Simulation summary

When palladium at an interstitial site (Pdᵢ) in zinc-blende GaAs [F4̄3m] is calculated with HSE06 (remark: this charge state isn't settled), the distance from the Pd atom to its nearest neighbour, As (charge +1) is 2.47 Å.